{"formula": "NaBeZnAs2", "sg": "C2/m", "xc": "r²SCAN", "mean electron effective mass [m_e]": 0.41}